First-principles data

compound, system, theory, remark, result
non-crystalline In–Ga–Zn oxide with [In]:[Ga]:[Zn] = 1:3:2, "Zn atom (bonded to 5 O; 3.87 Å from the defect) at an O vacancy (charge +2; the missing O was bonded to 1 In, 1 Ga and 1 Zn; nearest metals Zn at 1.7 Å, Ga at 2.0 Å, In at 2.3 Å, Ga at 2.6 Å and Ga at 2.8 Å)", LAK on r²SCAN geometries, such values missed their lab check; a learned potential made the glass, ⁶⁷Zn quadrupole coupling constant (C_Q) -21.2 MHz
amorphous InGaZnO4 (cooled at 3 K/ps), "Zn atom (bonded to 5 O; 3.93 Å from the defect) at interstitial H (charge -1; as a hydroxyl; nearest metals In at 2.3 Å, Ga at 2.5 Å, In at 2.5 Å, Ga at 2.8 Å and Zn at 3.0 Å)", HSE06 on r²SCAN geometries, "such values missed their lab check; a learned potential made the glass; metals trap two of the electrons, and in HSE06 such forms are almost never as stable as charge +1", ⁶⁷Zn quadrupole coupling constant (C_Q) 23.9 MHz
a-GaZnO (Ga:Zn = 1:2), "Zn atom (bonded to 4 O at 1.92 to 2.05 Å) (the higher in coupling of 2 such), no defects, quench #2", HSE06 on r²SCAN geometries, such values missed their lab check; a learned potential made the glass, ⁶⁷Zn quadrupole coupling constant (C_Q) 9.1 MHz
non-crystalline In–Ga–Zn oxide with [In]:[Ga]:[Zn] = 1:1:4, "Zn atom (bonded to 5 O; to 4 O without the defect; 3.77 Å from the defect) at interstitial H (charge -1; as H on metal; nearest metals Ga at 1.5 Å, Ga at 2.3 Å, Zn at 2.5 Å, Zn at 3.0 Å and Ga at 3.1 Å)", LAK on r²SCAN geometries, such values missed their lab check; a learned potential made the glass; usually not the lowest form at this charge, ⁶⁷Zn quadrupole coupling constant (C_Q) 16.6 MHz
amorphous In-Ga-Zn oxide (In:Ga:Zn = 1:3:6), "Zn atom (bonded to 3 O; to 4 O without the defect; 1.87 Å from the defect) at an O vacancy (charge 0; the missing O was bonded to 1 Ga and 3 Zn; nearest metals Ga at 1.6 Å, Zn at 1.6 Å, Zn at 1.9 Å, Zn at 2.5 Å and Zn at 3.3 Å)", r2SCAN meta-GGA, such values missed their lab check; a learned potential made the glass, ⁶⁷Zn quadrupole coupling constant (C_Q) 19.6 MHz; asymmetry parameter of the nuclear quadrupole interaction 0.66
a-InZnO (In:Zn = 1:3), "Zn atom (bonded to 4 O at 1.89 to 2.03 Å), no defects, quench #4", r2SCAN meta-GGA, such values missed their lab check; a learned potential made the glass, ⁶⁷Zn quadrupole coupling constant (C_Q) -18.1 MHz; asymmetry parameter of the nuclear quadrupole interaction 0.87
non-crystalline In–Ga–Zn oxide with [In]:[Ga]:[Zn] = 1:1:2, "Zn atom (bonded to 4 O at 1.93 to 1.97 Å), no defects, quench #5", r2SCAN meta-GGA, such values missed their lab check; a learned potential made the glass, ⁶⁷Zn quadrupole coupling constant (C_Q) -9.9 MHz; asymmetry parameter of the nuclear quadrupole interaction 0.52
non-crystalline In–Ga–Zn oxide with [In]:[Ga]:[Zn] = 2:1:2, "Zn atom (bonded to 4 O at 1.92 to 2.05 Å), no defects, quench #4", HSE06 on r²SCAN geometries, such values missed their lab check; a learned potential made the glass, ⁶⁷Zn quadrupole coupling constant (C_Q) -14.5 MHz
non-crystalline In–Ga–Zn oxide with [In]:[Ga]:[Zn] = 5:1:6, "Zn atom (bonded to 4 O; 3.78 Å from the defect) at an O vacancy holding one H (charge -1; as H on metal; the missing O was bonded to 2 In and 2 Zn; nearest metals Zn at 1.9 Å, In at 2.1 Å, In at 2.1 Å, Zn at 2.5 Å and In at 3.2 Å)", LAK on r²SCAN geometries, "such values missed their lab check; a learned potential made the glass; it may ionize in a larger cell; metals trap two of the electrons, and in HSE06 such forms are almost never as stable as charge +1", ⁶⁷Zn quadrupole coupling constant (C_Q) 23.0 MHz
amorphous In-Ga-Zn oxide (In:Ga:Zn = 3:1:2), "Zn atom (bonded to 4 O at 1.90 to 2.02 Å), defect-free, quenched sample 3", r2SCAN meta-GGA, such values missed their lab check; a learned potential made the glass, ⁶⁷Zn quadrupole coupling constant (C_Q) 17.2 MHz; asymmetry parameter of the nuclear quadrupole interaction 0.40
non-crystalline In–Ga–Zn oxide with [In]:[Ga]:[Zn] = 2:2:1, "Zn atom (bonded to 4 O; to 5 O without the defect; 2.41 Å from the defect) at interstitial H (charge -1; as a hydroxyl; nearest metals Zn at 2.3 Å, Zn at 2.4 Å, Ga at 2.7 Å, Zn at 2.7 Å and Ga at 2.7 Å)", LAK on r²SCAN geometries, "such values missed their lab check; a learned potential made the glass; the structure isn't a minimum in HSE06; metals trap two of the electrons, and in HSE06 such forms are almost never as stable as charge +1", ⁶⁷Zn quadrupole coupling constant (C_Q) -23.8 MHz
a-InZnO (In:Zn = 1:5), "Zn atom (neighbours O at 1.92, 1.98 and 2.00 Å; H at 1.71 Å; nearest metal Zn at 2.85 Å; 1.71 Å from the defect) at an O vacancy holding one H (charge +1; as H on metal; the missing O was bonded to 4 Zn; nearest metals Zn at 1.8 Å, Zn at 1.8 Å, Zn at 2.4 Å, Zn at 2.9 Å and Zn at 3.1 Å)", HSE06 on r²SCAN geometries, such values missed their lab check; a learned potential made the glass, ⁶⁷Zn quadrupole coupling constant (C_Q) -10.9 MHz; asymmetry parameter of the nuclear quadrupole interaction 0.69
a-GaZnO (Ga:Zn = 1:1), "Zn atom (bonded to 4 O at 1.96 to 2.05 Å), no defects, quench #1", HSE06 on r²SCAN geometries, such values missed their lab check; a learned potential made the glass, ⁶⁷Zn quadrupole coupling constant (C_Q) 20.7 MHz